SiO2 on Si0.75Ge0.25(001) strained to Si, Si dangling bond (backed by two Si and one Ge, a model of the Pb1 centre) with added O near the interface, 1.0 Å into the Si0.75Ge0.25 from interface 1 / r²SCAN (remark: one site in one model; the site was built around H, so may be tight; a lower structure may be missing; the passivant also bonds to other atoms; its rebonding leaves an atom further out short of a bond; its depth differs with its charge; not checked against measurements) / passivation energy referenced to molecular O$_{2}$ (negative = exothermic, E$_{F}$ at mid-gap of Si$_{0.75}$Ge$_{0.25}$): -4.31 eV / passivation reaction energy (negative if exothermic) from H2O, releasing H2 (Fermi level at mid-gap of Si0.75Ge0.25): -1.82 eV
amorphous In-Ga oxide (In:Ga = 3:1), In atom (bonded to 6 O at 2.10 to 2.36 Å), defect-free, quenched sample 7 / r²SCAN (remark: such values missed their lab check, which had only other elements; a learned potential made the glass) / QCC C_Q for In-115: -244 MHz / asymmetry η$_{Q}$ of the quadrupole coupling tensor: 0.83
Ta-site Al in amorphous Ta$_{50}$C$_{25}$N$_{25}$, site-averaged / r²SCAN (remark: not checked against measurements; a learned potential made the glass; only 1 site gave a value; sites were chosen for an easy hop of the host's atom) / binding energy to a neighboring Ta vacancy (positive = attractive): 0.26 eV
hydroxylated monoclinic HfO$_{2}$($\bar{1}$11) with 2.3 terminal OH and 2.3 bridging OH per nm², after 4.6 exchanges per nm² of OH for F, one impact of a neutral 25 eV Ar atom, normal incidence, aimed 0.1 Å from the highest Hf atom, on a line passing 1.88 Å from an F 0.6 Å above the top and 0.10 Å from an Hf 0.4 Å below the top, slab at 0 K, at the moment of greatest force on the projectile / r2SCAN+rVV10 on r2SCAN geometries (remark: not checked against measurements; one trajectory, not a mean) / potential energy U, with U = 0 for the slab at rest and the projectile infinitely far away: 20.53 eV
wurtzite aluminum nitride (P6$_{3}$mc), As replacing Al, spin-polarized, total moment 0 μB at charge state +2 and 1 μB at charge state +1 / HSE06 + one-dimensional multiphonon theory (remark: one charge is never the lowest (negative U); from an extrapolated curve; near or past the s-wave limit, so it only shows fast capture; such values missed their lab check badly, and real capture can be far faster) / electron capture cross section by direct multiphonon emission at 300 K for the defect in charge state +2: 2.5e-13 cm² / electron capture cross section by direct multiphonon emission at 150 K for the defect in charge state +2: 4.5e-13 cm² / electron capture cross section by direct multiphonon emission at 450 K for the defect in charge state +2: 2.1e-13 cm² / direct multiphonon rate coefficient for electron capture at T = 300 K into the defect with initial charge q = +2: 5.3e-06 cm³/s / E$_{σ}$ for electron capture near 300 K, initial charge state q = +2: -0.02 eV
alpha-quartz silicon dioxide, Re replacing Si, charge +2, spin 1/2, about C2 symmetry, nucleus: O with 1 Si at 1.73 Å and 1 Re at 1.77 Å, 1.77 Å from the atom with the most spin, mean of 2 alike / DD-PBE0 on HSE06 geometries / a$_{iso}$(¹⁷O): -9.37 MHz / anisotropic ¹⁷O hyperfine coupling constant b (A∥ = a + 2b): -18.8 MHz / e²qQ/h for ¹⁷O: -4.69 MHz / spin-up minus spin-down electron count in the atom's Voronoi cell: 0.091 electrons
non-crystalline In-Zn oxide of metal composition In:Zn = 1:2, O atom (of a hydroxyl; neighbours Zn at 1.88 Å (which has 4 O), In at 2.13 Å (5 O); H at 1.016 Å; 1.02 Å from the defect) at interstitial H (charge +1; as a hydroxyl; nearest metals Zn at 2.3 Å, In at 2.7 Å, Zn at 2.8 Å, In at 2.9 Å and Zn at 3.0 Å), 1 eV line broadening, absolute energy scale set by the measured peak of ZnO / LAK with a full core hole on r2SCAN geometries (remark: such values missed their lab check; a learned potential made the glass; includes a lasting rearrangement of the glass) / photon energy at which the O K-edge absorption cross section first reaches 0.25 Mb: 532.78 eV / O K-edge absorption centroid position in the 528–548 eV window: 539.73 eV / location of the 1st of 3 maxima in the O K-edge absorption cross-section: 534.3 eV / absorption peak position E$_{peak}$ at the O K edge (peak 2 of 3): 538.8 eV / energy of the 3rd of 3 absorption maxima at the oxygen K edge: 545.1 eV
Si$_{0.5}$Ge$_{0.5}$(100) 2×1 with a single Cl bonded to each dimer atom, etch step (*Ge)2SiCl2 + Cl(g) → (*Ge)SiCl3 + *Ge• (Cl• breaking the Si-Ge back bond, from the Si side; once the site has reacted with 1 Cl2), one Si at the site coordinated before the step to Cl at 2.03 and 2.09 Å and Ge at 2.37 and 2.43 Å, 1.22 nm² simulation cell / rev-vdW-DF2//r2SCAN+rVV10 (remark: not checked against measurements; includes the strain of a crowded layer; one random arrangement of the alloy; the path was followed in a higher electronic state; without the halogen atom's spin-orbit coupling) / reaction energy relative to the separated reactants: -2.64 eV
Hf(NMe2)4 adsorbed on GaN(10-10), with one OH on each top Ga and one H on each top N, coverage 1.01 per nm², reacted: split into HfC6H18N3 (on O) and C2H7N (with H from the surface, unbound), 1 Hf-N bond opened / RPBE-D3//r2SCAN+rVV10 (remark: not checked against measurements; other products may be lower) / reactive adsorption energy from the gas (negative if exothermic): -2.00 eV
adsorbate-free Mo (110) facet, C atom (bonded to O and S, and to 2 Mo of the surface) of intact adsorbed COS, coverage 0.89 × 10¹⁴ cm⁻² / r2SCAN+rVV10 (remark: partly dissociated, with a bond stretched by over 18%; at best metastable, as a reacted form is lower) / r(C-O): 1.35 Å / r(C-S): 1.86 Å / d$_{min}$(C_ads–Mo_surf): 2.11 Å / longest C–Mo bond length to the surface: 2.18 Å / perpendicular height above the outermost heavy atom of the adsorbate-free substrate: 1.5 Å
Al2SbAs (P-4m2), Pd on Al's site, an ordered alloy / r2SCAN+rVV10 with HSE06 band edges (remark: spin-orbit coupling matters here, and is left out; less sure for a partly filled d or f shell) / ε(0/+) − E$_{v}$: 0.39 eV / donor ionization energy (0/+): 0.95 eV / acceptor ionization energy (−/0): 0.86 eV / E$_{c}$ − ε(−/0): 0.47 eV
reaction TiBr4* → TiBr3* + Br* on Al-terminated γ-TiAl(110) precovered with 6.6 C2H5 per nm², simulation cell of 1.37 nm² in the surface plane / r2SCAN+rVV10//rev-vdW-DF2 (remark: the same calculation in rev-vdW-DF2 missed its lab check on clean surfaces' barriers; the surface itself rearranges; the energy of spin polarization is rev-vdW-DF2's; the program warned about an electronic state; the barrier may be too high, as the path starts above the reactants' lowest state; the layer rearranges into a higher form than its reference, and a lower one may exist; may include a further rebuilding of the surface; the slab's lower magnetic state isn't used) / energy barrier for the surface reaction from the adsorbed initial state: 2.08 eV
clean TiN(100) surface, etch step O2(g) → 2 O (each on 1 Ti) (O2 breaking its O-O bond), lateral cell area of 1.16 nm² / r2SCAN+rVV10 / O–O distance at the saddle point, bond broken by the reaction: 1.60 Å / lower limit of the imaginary vibrational frequency at the transition state: 1113 cm⁻¹
(CH$_{3}$)$_{3}$CNH$_{2}$ adsorbed on the MeCp-precovered Ir(111) surface (1.9 MeCp/nm²), simulation cell of 1.61 nm² in the surface plane / RPBE//rev-vdW-DF2 (remark: the same calculation in rev-vdW-DF2 missed its lab check on clean surfaces) / chemisorption or physisorption energy (negative if bound): 0.13 eV
hydroxylated bixbyite Y2O3(111), with 3.1 bridging OH per nm², C atom (in C2H5S; bonded to 2 H, C and S) of reacted EtSH (split into C2H5S (on Y) and H (on O)), coverage 0.52 per nm² / r2SCAN ΔSCF on r2SCAN+rVV10 geometries (remark: not checked against measurements; other products may be lower) / core-level binding-energy shift of C 1s with respect to C bonded to 2 H, C and S in EtSH vapor: -2.24 eV / initial-state part of the C 1s shift (relative to C bonded to 2 H, C and S in gaseous EtSH): -0.80 eV / final-state (screening) part of the C 1s shift (relative to C bonded to 2 H, C and S in gaseous EtSH): -1.44 eV
Ag diffusion along the coincidence interface of Cu(111) with two sheets of graphene, commensurate 12:13 surface cells, θ = 16.1°, ε(graphene) = -1.5%, -1.5% / RPBE+D4 (remark: the same calculation in r2SCAN missed its lab check; an idealized interface) / activation energy for diffusion along [$\bar{1}$01] (including any defect formation energy): 1.82 eV / activation energy for diffusion along [1$\bar{2}$1] (including any defect formation energy): 1.82 eV
gas-phase dissociation TeH(OtBu)⁺ → TeH + OtBu⁺ (rearranged) / ωB97M-V//ωB97X-D3(BJ) (remark: not checked against measurements; the ion is at best metastable) / dissociation energy at 0 K: -0.12 eV
one F atom on free-standing monolayer 1H-WSe$_{2}$ with a double Se vacancy spanning both faces at minimum separation / HSE06-D3(BJ) on r2SCAN+rVV10 geometries (remark: r2SCAN+rVV10 missed the one such barrier measured; bonds of the sheet break open; partly strain, at r2SCAN+rVV10's lattice constant) / E$_{TS}$ for permeation (relative to the free atom): -1.75 eV / relative energy at the transition state for passing through the sheet (reference ½ F$_{2}$): -0.99 eV / energy at the highest point of the path through the sheet, relative to an adatom on the pristine sheet: -0.50 eV
gaseous Zn(OtBu), name: (tert-butoxo)zinc / G0W0@ωB97X-D3(BJ)//ωB97X-D3(BJ) (remark: not checked against measurements) / binding energy of the occupied level numbered 13 from the HOMO, degenerate sets counted once: 15.3 eV / binding energy of the occupied level numbered 14 from the HOMO, degenerate sets counted once: 17.0 eV / binding energy of the occupied level numbered 15 from the HOMO, degenerate sets counted once: 17.2 eV / binding energy of the occupied level numbered 16 from the HOMO, degenerate sets counted once: 18.3 eV / binding energy of the occupied level numbered 17 from the HOMO, degenerate sets counted once: 22.3 eV / binding energy of the occupied level numbered 18 from the HOMO, degenerate sets counted once: 24.4 eV
cleavage of NH$_{2}$* into NH* and H* on Rh(211) with 9.4 NH per nm² preadsorbed, simulation cell of 1.07 nm² in the surface plane / harmonic transition-state theory on optB88-vdW//rev-vdW-DF2 (remark: the same calculation in rev-vdW-DF2 missed its lab check on clean surfaces' barriers) / log10 k$_{f}$(200 °C) in s⁻¹: -3.3 / log10 k$_{f}$(300 °C) in s⁻¹: -0.5 / log10 k$_{f}$(400 °C) in s⁻¹: 1.5 / log10(k$_{rev}$/s⁻¹) at 300 °C, per site at unit coverages: 5.9
Si(111) with one H on each top Si atom, etch step Cl2(g) → Cl (on a further Si) + Cl (on a further Si), with the surface's Si-Si and Si-Si parted, and Si-H formed (the first reaction of Cl2 near the Si-Si back bond of (*Si)2SiCl2; once the site has reacted with 1 HCl), lateral cell area of 1.15 nm² / transition-state theory on HSE06-D3(BJ)//r2SCAN+rVV10 (remark: r2SCAN+rVV10 missed its lab check on barriers; another bond may react more easily; its electronic state is in doubt) / log10 of the reaction rate per free site (s⁻¹) from the gas at 1 Torr and 25 °C: -8.4 / log10 of the reaction rate per free site (s⁻¹) from the gas at 1 Torr and 250 °C: -3.4 / log10 of the reaction rate per free site (s⁻¹) from the gas at 1 Torr and 600 °C: -0.5 / log10 of the rate constant (s⁻¹) from the adsorbed state at 25 °C: -2.6 / log10 of the rate constant (s⁻¹) from the adsorbed state at 250 °C: 4.0 / log10 of the rate constant (s⁻¹) from the adsorbed state at 600 °C: 7.6
aqueous SiF$_{3}$-NHBH$_{2}$ + HF + H$_{3}$O⁺ reaction (Si–N cleavage, SiBN cluster model), associative reaction path, 1 M etchant as a preformed complex, 3 added explicit waters / LC-ωPBE-D3(BJ)/SMD//B3LYP-D4 (remark: this method missed its lab check; the change with temperature is unreliable; ωB97M-V's Si-N barriers are far below those from measured etch rates) / log₁₀(k$_{TST}$/s⁻¹) per bond (80 °C, [preassociated etchant] = 1 M): 2.5
rearranged fluorinated wurtzite-type ZnO(10$\bar{1}$0) with surface F, after 2-for-1 replacement of oxygen by fluorine (0.7 O replaced per nm²), removal of one surface atom as ZnF2(g), lateral cell area of 1.34 nm² / RPBE//r2SCAN+rVV10 (remark: not checked against measurements; an upper bound) / E$_{rem}$, lowest value among the sites found, any ligands sourced from the surface: 2.07 eV
reaction Ru(dmbd)(CO)3* → Ru(CH3C(CH2)C(CH2)CH2)(CO)3* + H* on Al-terminated RuAl(100) precovered with 1.9 CH3CH(CH2)CH3 per nm², 1.61 nm² cell, dmbd: 2,3-dimethylbutadiene / RPBE//rev-vdW-DF2 (remark: any barrier to entering the layer is left out; DFT didn't follow the whole path) / energy of the activated complex relative to the reactant in the gas phase: 2.34 eV